Calculated properties

We ran hybrid DFT (HSE06) on Ta2O5 (C2/m) and found that its shear modulus (VRH average) is 26.74 GPa, its Hill-averaged Young's modulus is 71.46 GPa, its VRH Poisson's ratio is 0.336, its isotropic aggregate V_P is 4.321 km/s, its polycrystalline transverse sound velocity is 2.145 km/s and its Debye temperature derived from elastic moduli is 273.3 K. In experiments on Ta2O5 (amorphous), the Young's modulus is 140 GPa (500 nm thick deposited film, nanoindentation). In experiments on Ta2O5 (phase not stated), the shear modulus is 58 GPa (effective C44 of textured sputtered film, surface acoustic waves), the Poisson's ratio is 0.29 (film), the longitudinal speed of sound is 4.8 km/s (textured polycrystalline sputtered film) and the transverse speed of sound is 2.6 km/s (textured sputtered film, surface acoustic waves).
We ran PET-OMAD-S (machine-learned potential) on Zn₂AuAg₃Pd₄ (Amm2) and found that its shear modulus (VRH average) is 49.00 GPa, its Hill-averaged Young's modulus is 132.3 GPa, its highest Γ-point phonon frequency of the simulation cell is 225.0 cm^-1, its energy of mixing ΔE_mix (reference states: Pd₂Au₂Zn and Pd₂Ag₂Zn, both in space group I4/mmm) is -7.865 meV per atom, its VRH Poisson's ratio is 0.350 and its isotropic aggregate V_P is 4.222 km/s.